DFT results

According to r2SCAN meta-GGA, a Bi_Si center in Sc₆PdSi₂ in P31m (1 of 6 replaced) (remark: doubtful: the cells may differ in a second way, such as a distortion that only some of them made, so their differences needn't come from the stated change) has a substitution energy E_sub of -0.1 eV. At the r²SCAN+SOC level, a (101)-oriented HfTi₂Si₂ surface in P4/mbm (thickness t = 10.5 Å) shows an electronic density of states near the Fermi level (within about 0.2 eV) of 0.791 states/eV per atom. According to r2SCAN meta-GGA, a neutral V_Ti center (site 1 of 2) in Nb₂Ti₃C₅ in R3̄m (40-atom host supercell) (remark: doubtful: the cell's symmetry or starting geometry may have kept it from a lower structure) has an electronic density of states near the Fermi level (within about 0.4 eV) of 0.260 states/eV per atom. At the DFT (PBEsol) level, a P_O center (site 3 of 3) in Ag₂SeO₃ in P2₁/c (4.17% P doping) shows a length of lattice vector a of 4.784 Å, a b of 10.04 Å, a c lattice constant of 7.341 Å, a mean dopant–nearest-neighbour distance of 2.310 Å and a change in cell volume per atom of 4.214 %. At the HSE06 hybrid DFT level, a (101̄0)-oriented MgYSc₂Zn₄ surface in R3̄m (thickness t = 6.8 Å) shows a calculated Eg of 0.0 eV. At the DFT (PBEsol) level, a neutral V_Sb center in Zr₂Ni₄GaSb in P3̄m1 (pure-element reservoirs, 32-atom supercell) shows a formation energy of 3.2 eV. According to r²SCAN+rVV10+SOC, Pd3Te2Se2 in Cm has an electronic density of states near the Fermi level (within about 0.4 eV) of 0.412 states/eV per atom. According to DFT (PBEsol), a neutral V_Co center (site 2 of 2) in TiCo₂Pt in P4₂/mmc (32-atom host supercell) has an average nearest-neighbor outward relaxation at the defect site of -0.005 Å and a largest host-atom relaxation distance of 0.046 Å.